Relaxed structures from a DFT study of Ge on In's site near the interface of amorphous HfO2 on amorphous In3GaZn2O8

They can include metastable forms and reference structures, such as a clean host or a free molecule. Learned potentials proposed many of the starting structures, and made any amorphous part.

A periodic cell (Ga20GeHf80In59O320Zn40, charge -1), relaxed in HSE06:
520
Lattice="11 11 0 -11 11 0 0 0 26.6804" pbc="T T T"
O 4.333 5.797 0.341
In 1.715 9.261 0.281
O 4.365 16.765 0.308
In 1.711 20.243 0.273
O -5.982 11.026 0.506
O 5.006 11.032 0.524
Ga 0.843 4.087 0.75
O -7.518 8.293 0.696
O 3.475 8.299 0.722
Ge -1.595 12.679 0.793
Ga 0.821 15.076 0.775
O -0.488 5.403 0.912
O -0.51 16.413 0.941
In -1.358 1.83 0.954
O 0.393 7.801 1.118
Zn -5.932 12.872 1.1
Zn 5.055 12.894 1.101
O 0.37 18.824 1.117
O -3.973 5.305 1.428
Zn -4.113 7.391 1.411
Zn 6.894 7.379 1.431
O -3.944 16.294 1.437
O -3.657 9.653 1.456
O 7.41 9.693 1.467
O -2.155 7.357 1.554
O -2.164 18.367 1.586
In -1.412 9.386 1.778
In -1.399 20.402 1.795
O 0.605 2.599 1.909
O 0.679 10.239 1.888
In -9.091 11.956 1.906
In 1.838 12.003 1.947
O 1.962 16.18 1.899
O 0.694 21.241 1.897
O 1.938 5.082 1.97
In -6.142 9.526 1.952
In 4.838 9.54 1.972
In 3.659 6.543 2.125
O 0.79 13.779 2.103
In 3.656 17.544 2.083
In -2.107 5.276 2.345
Zn 7.206 11.433 2.294
Ga 0.727 6.476 2.4
Zn -3.801 11.381 2.37
O -1.804 11.377 2.408
O -7.444 13.167 2.426
O 3.582 13.156 2.426
Zn -5.072 15.12 2.405
Zn 5.908 15.142 2.445
In -2.087 16.245 2.408
Ga 0.728 17.507 2.405
O 9.227 11.422 2.479
O -4.581 13.263 2.529
O 6.464 13.307 2.49
O -5.627 7.632 2.748
O -1.818 3.221 2.777
O 5.375 7.643 2.767
O -7.89 10.429 2.906
O 3.083 10.435 2.909
O -1.841 14.313 3.105
Zn 2.93 14.834 3.177
Zn 3.029 3.832 3.271
O 2.104 7.389 3.261
O 2.122 18.419 3.251
O 4.617 5.041 3.435
O 4.578 16.049 3.434
O -0.516 5.986 3.65
O -5.259 10.695 3.576
O 5.745 10.737 3.551
In 1.507 9.285 3.69
O -0.502 17.058 3.672
In 1.518 20.292 3.699
Zn -6.805 11.859 3.843
Zn 4.171 11.87 3.843
O -0.765 9.105 3.879
O -0.756 20.138 3.894
In 0.003 3.372 4.004
Zn -3.289 13.459 4.009
Zn 7.757 13.46 3.965
In 0.007 14.368 4.084
O -3.11 5.634 4.238
O 0.639 1.306 4.326
O 0.643 12.252 4.327
O -3.101 16.684 4.304
In -1.096 11.137 4.481
In 9.919 11.146 4.522
In -5.265 6.579 4.65
In 5.779 6.587 4.674
In -1.791 7.399 4.662
In -1.786 18.43 4.676
O 1.85 4.009 4.755
O 1.872 15.027 4.758
O -3.752 8.097 4.871
O 7.255 8.139 4.878
O -3.027 11.669 4.942
O 7.987 11.701 4.944
In -4.395 9.931 5.346
In 6.596 9.968 5.322
O -7.555 12.321 5.505
O 3.431 12.306 5.517
O -1.202 3.695 5.644
O 3.809 6.913 5.666
O 1.814 9.311 5.747
O -3.908 14.111 5.748
O 7.058 14.111 5.685
O 3.814 17.922 5.683
O -9.175 9.324 5.753
O -1.133 14.768 5.77
Ga -2.917 4.669 5.854
Ga -2.868 15.669 5.889
In 2.601 5.263 6.225
In 2.596 16.267 6.221
O -4.693 5.529 6.348
O -6.285 9.719 6.34
O 4.712 9.713 6.329
In -9.496 12.115 6.26
In 1.492 12.073 6.268
O -4.707 16.518 6.371
O -1.126 7.902 6.549
Ga -7.674 8.48 6.519
Ga 3.322 8.472 6.51
O -0.411 11.019 6.528
O 10.62 11.026 6.537
O -1.118 18.918 6.57
Ga -6.765 11.419 6.913
Ga 4.233 11.409 6.917
Zn -5.487 14.612 6.891
Zn 5.497 14.607 6.873
Zn 0.27 9.167 6.965
In -3.38 12.419 6.97
In 7.606 12.439 6.952
Zn 0.292 20.169 6.981
O -3.581 10.358 7.221
O 7.409 10.379 7.208
O -5.446 12.571 7.406
O 5.544 12.581 7.399
O 3.819 4.245 7.5
O -2.204 5.3 7.465
O 1.014 5.501 7.486
O 3.833 15.275 7.503
O -2.251 16.313 7.544
O 1.04 16.514 7.522
In -0.436 3.967 7.665
In -0.407 14.983 7.732
O 0.83 2.243 7.925
Ga -1.869 7.033 7.945
O -8.282 11.296 7.919
O 2.719 11.27 7.926
O 0.835 13.22 7.94
Ga -1.864 18.047 7.962
O -1.937 2.31 8.073
O -1.938 13.296 8.107
Zn -4.652 6.059 8.168
O 2.807 8.1 8.245
Zn -4.605 17.039 8.187
O 2.814 19.118 8.256
In -0.707 11.571 8.577
In 10.286 11.573 8.571
O -3.476 7.553 8.746
O 7.526 7.572 8.76
O -4.681 15.068 8.837
O 6.326 15.086 8.813
O 0.462 9.752 8.859
O 0.468 20.761 8.872
Zn 1.466 6.715 8.975
Zn 1.478 17.731 8.994
In -3.982 9.667 9.105
In 7.017 9.666 9.09
O -0.602 7.01 9.288
O -0.599 18.017 9.306
Zn -5.592 12.321 9.417
Zn 5.412 12.323 9.412
Zn -8.877 12.926 9.357
Zn 2.129 12.909 9.363
In 4.296 4.463 9.542
In -8.386 9.789 9.529
In 2.599 9.769 9.528
In 4.297 15.465 9.545
O -6.009 10.387 9.591
O 5.004 10.391 9.582
In -2.988 3.357 9.747
O -1.971 10.03 9.748
O 9.026 10.038 9.739
O -3.729 12.225 9.743
O 7.279 12.253 9.73
O -0.972 4.228 9.792
O -5.74 6.42 9.831
O 5.268 6.41 9.836
In -2.986 14.348 9.755
O -0.961 15.225 9.82
O -7.027 13.454 9.895
O 3.976 13.454 9.893
O 2.653 5.651 10.25
Ga -0.508 8.791 10.258
O 2.659 16.649 10.265
Ga -0.505 19.798 10.264
O -0.587 1.191 10.523
O -0.581 12.185 10.533
O 1.312 8.027 10.707
O -8.693 11.442 10.746
O 2.313 11.431 10.749
O 1.321 19.027 10.716
Ga -1.207 5.895 10.777
Ga -1.204 16.902 10.792
In -4.002 7.046 10.982
In 7.002 7.054 10.987
In 3.778 7.17 11.132
In 3.772 18.179 11.138
O 1.639 2.957 11.187
O -2.999 5.261 11.166
O -4.373 9.061 11.164
O 6.632 9.069 11.164
O 1.644 13.951 11.197
O -2.994 16.265 11.171
O -1.845 7.652 11.327
In -2.481 11.572 11.258
In 8.51 11.577 11.251
O -1.845 18.66 11.337
O 3.561 9.133 11.543
Ga -5.851 10.124 11.549
Ga 5.149 10.123 11.539
In -0.399 3.022 11.58
O -7.443 9.14 11.561
In -0.394 14.017 11.595
O -2.494 2.701 11.767
Zn -10.252 11.378 11.848
O -2.494 13.698 11.771
Zn 0.754 11.373 11.853
In -7.447 12.914 11.925
In 3.555 12.913 11.927
O 4.034 4.059 12.117
In 2.025 4.775 12.105
O -0.203 9.677 12.089
O 4.038 15.055 12.121
In 2.028 15.773 12.114
O -0.202 20.68 12.088
O -0.132 5.226 12.167
O -5.587 11.878 12.233
O 5.416 11.876 12.226
O -0.128 16.229 12.178
O -5.598 6.74 12.546
O 5.403 6.742 12.55
In 1.319 8.313 12.78
In 1.32 19.316 12.787
Zn -2.958 4.207 12.904
Zn -2.959 15.208 12.906
O -2.945 10.688 13.03
O 8.057 10.695 13.027
In -1.882 8.788 13.083
In -1.882 19.794 13.09
O -0.177 1.513 13.158
O 2.592 6.586 13.168
O -0.175 12.507 13.164
O 2.593 17.587 13.178
Ga 4.97 5.089 13.273
Ga 4.97 16.09 13.276
O -8.385 12.003 13.565
O 2.617 12.002 13.566
O -5.796 9.852 13.675
O 5.201 9.852 13.672
O -4.612 15.09 13.802
O 6.39 15.091 13.802
O -0.303 7.484 13.859
O -0.303 18.489 13.865
O 1.23 3.928 13.952
Zn -5.128 8.044 13.978
Zn 5.87 8.046 13.98
O 1.231 14.928 13.959
O -3.27 7.736 14.099
O 7.73 7.745 14.108
Hf -4.641 11.414 14.212
Hf 6.36 11.411 14.21
Zn -7.626 10.365 14.331
Zn 3.374 10.364 14.33
O -1.805 4.592 14.414
Hf -0.029 5.575 14.371
O -1.806 15.593 14.417
Hf -0.029 16.579 14.376
O 2.234 8.765 14.646
Hf 1.192 2.029 14.684
O -8.767 8.767 14.654
Zn -1.207 11.728 14.707
Zn 9.79 11.734 14.7
Hf 1.194 13.028 14.688
O 4.316 5.298 15.008
O 4.319 16.3 15.012
O -5.79 12.926 15.099
O 5.215 12.924 15.096
Hf 3.132 6.994 15.341
Hf 3.133 17.996 15.345
O 0.496 10.949 15.393
O -10.506 10.951 15.39
O -2.924 11.459 15.389
O 8.076 11.454 15.388
Zn -2.707 6.718 15.573
Zn -2.711 17.716 15.576
O -0.555 2.44 15.663
O -6.106 7.975 15.67
O 4.891 7.975 15.673
O -0.553 13.44 15.663
O 1.485 5.91 15.817
Hf -5.18 14.898 15.776
Hf 5.825 14.896 15.775
O 1.484 16.916 15.821
O -5.134 10.766 16.183
O 5.867 10.763 16.183
O -8.535 13.377 16.228
O 2.468 13.378 16.231
O -0.99 5.95 16.25
O -7.878 10.719 16.288
O 3.126 10.716 16.287
O -0.993 16.95 16.253
Hf -1.741 3.866 16.435
O -4.042 5.448 16.384
O -3.518 13.812 16.386
O 7.488 13.809 16.387
Hf -1.742 14.862 16.435
O -4.054 16.454 16.386
Hf -9.627 9.739 16.675
Hf 1.38 9.731 16.67
Hf -6.656 12.211 16.848
Hf 4.347 12.212 16.846
O -3.357 7.939 17.061
O 7.641 7.939 17.066
Hf -5.186 8.934 17.199
Hf 5.812 8.934 17.201
O 2.485 7.825 17.254
Hf -3.215 11.923 17.316
Hf 7.788 11.92 17.316
O -6.339 14.394 17.344
O 4.665 14.393 17.34
O 2.49 18.834 17.262
O -0.201 8.291 17.379
O -0.201 19.296 17.378
O 0.145 4.116 17.593
Hf 0.654 6.419 17.644
O 0.146 15.118 17.594
Hf 0.649 17.42 17.648
O -1.531 10.689 17.663
O 9.471 10.69 17.667
Hf 2.023 3.318 17.909
Hf 2.027 14.321 17.911
O -1.75 2.083 18.242
O -2.358 4.659 18.214
O -1.746 13.089 18.222
O -2.363 15.663 18.212
Hf -3.914 6.023 18.348
Hf -1.956 8.812 18.34
O -5.055 12.274 18.323
O 5.95 12.271 18.32
Hf -1.956 19.813 18.343
O -5.685 7.392 18.429
O 5.313 7.394 18.433
Hf -3.916 17.026 18.351
O -6.501 9.896 18.521
O 4.498 9.897 18.528
O -3.779 10.026 18.517
O 7.223 10.026 18.519
O -9.711 10.681 18.47
O 1.298 10.664 18.466
O 2.19 5.185 18.708
O -7.637 12.887 18.676
O 3.374 12.889 18.674
O 2.188 16.195 18.7
O 0.9 2.141 19.122
O 0.91 13.126 19.105
Hf -0.512 0.572 19.227
Hf -0.504 11.57 19.212
O -5.021 15.814 19.327
O 5.985 15.808 19.32
Hf -0.94 3.681 19.43
Hf -7.376 8.148 19.391
Hf 3.632 8.149 19.404
Hf -5.758 14 19.45
Hf 5.248 13.995 19.447
Hf -0.942 14.687 19.424
O -0.302 5.881 19.5
O -2.64 7.188 19.489
O -0.312 16.892 19.5
O -2.653 18.197 19.5
O 1.518 7.723 19.745
O 1.512 18.731 19.745
O -0.981 9.49 19.997
Hf -5.106 10.697 20.026
Hf 5.904 10.696 20.033
O -0.98 20.499 19.994
Hf -8.501 11.682 20.089
Hf 2.512 11.669 20.076
O 6.832 13.443 20.511
O -4.167 13.457 20.504
Hf 1.539 5.785 20.637
Hf 1.532 16.79 20.633
O -1.163 1.948 20.701
O -2.278 4.499 20.725
O 3.634 6.563 20.665
O -8.281 9.721 20.734
O 2.728 9.712 20.742
O -6.481 12.043 20.72
O 4.526 12.032 20.719
O -1.158 12.943 20.673
O -2.272 15.509 20.726
O 3.631 17.562 20.651
O -5.929 9.031 20.902
O 5.078 9.028 20.909
O 0.491 4 21.031
O -10.359 11.194 21
O 0.648 11.181 20.984
O 0.509 14.992 20.991
Hf -1.684 6.337 21.131
O 4.3 14.689 21.144
Hf -1.699 17.354 21.147
Hf 0.717 9.075 21.187
O -6.703 14.695 21.152
Hf 0.709 20.082 21.189
O -3.671 10.636 21.367
O 7.327 10.64 21.385
O -8.699 12.934 21.712
O 2.316 12.916 21.694
O 0.119 6.984 21.873
O 0.107 17.993 21.872
Hf 0.335 13.134 22.046
Hf -3.505 14.506 21.99
Hf 7.492 14.49 21.998
Hf 0.319 2.151 22.08
O -2.946 7.597 22.077
O -2.958 18.618 22.102
Hf 4.392 5.494 22.244
Hf 4.391 16.49 22.232
O -4.587 5.21 22.375
O -4.593 16.215 22.39
O 2.259 5.639 22.539
O 2.254 16.654 22.531
Hf -7.1 9.141 22.592
Hf 3.914 9.143 22.606
Hf -2.764 9.511 22.629
Hf 8.213 9.529 22.673
Hf -6.851 13.153 22.652
Hf 4.156 13.151 22.653
O 1.976 8.565 22.819
O -0.75 9.395 22.79
O 1.962 19.57 22.812
O -0.772 20.412 22.798
O -2.134 5.357 23.068
O -6.814 11.04 23.102
O 4.208 11.039 23.12
O -2.151 16.372 23.072
O -4.805 13.354 23.235
O -2.096 13.603 23.233
O -2.105 2.62 23.281
O -6.214 7.367 23.264
O 4.812 7.375 23.277
O 6.195 13.365 23.253
O 4.043 4.048 23.645
O 4.027 15.051 23.629
O 0.599 0.689 23.72
O 0.595 11.691 23.715
O 0.453 14.263 23.723
O 0.429 3.258 23.812
Hf -3.725 6.579 23.79
Hf 1.361 6.877 23.828
Hf -3.741 17.587 23.805
Hf 1.345 17.882 23.829
O -3.701 8.637 24.227
O -2.372 10.904 24.19
O 7.282 8.649 24.266
O 8.613 10.919 24.252
O 3.217 12.842 24.548
Hf -1.236 15.191 24.528
Hf -1.277 4.219 24.55
Hf -3.458 12.673 24.611
O -7.786 12.827 24.557
Hf -0.481 10.274 24.677
Hf 7.529 12.71 24.683
Hf -0.484 21.257 24.695
O -7.245 9.198 24.826
O 3.756 9.21 24.848
O -0.057 5.922 24.903
O -4.872 11.169 24.901
O 6.129 11.202 24.949
O -0.102 16.955 24.881
O -5.23 5.797 24.974
O 5.753 5.792 25.014
O 2.821 6.319 25.043
O 2.794 17.293 25.048
O 0.592 8.529 25.243
O 0.608 19.534 25.236
Hf 1.176 1.915 25.257
Hf -6.878 11.112 25.251
Hf 4.111 11.134 25.269
Hf 1.158 12.958 25.259
O -2.934 14.456 25.444
O -2.951 3.516 25.484
O -2.57 6.249 25.47
O -2.619 17.242 25.503
Hf 3.883 4.353 25.619
Hf -6.515 7.375 25.567
Hf 4.498 7.405 25.605
Hf 3.86 15.312 25.612
Hf -3.722 9.855 26.042
Hf 7.298 9.901 26.077
O -0.234 14.269 26.081
O -0.155 0.592 26.188
O -0.394 3.138 26.206
O -1.71 9.155 26.207
O -0.259 11.66 26.17
O -1.704 20.156 26.214
O 2.179 3.526 26.278
Zn -4.238 4.693 26.302
Zn -4.156 15.687 26.296
Hf -0.967 7.12 26.353
O -5.708 14.211 26.432
O 5.306 14.168 26.367
O 2.246 14.454 26.367
Hf -1.001 18.097 26.383
O -4.949 8.259 26.509
O -8.632 11.299 26.487
O 2.319 11.31 26.476
O 6.057 8.302 26.558
O -3.056 11.853 26.557
O 7.957 11.974 26.627
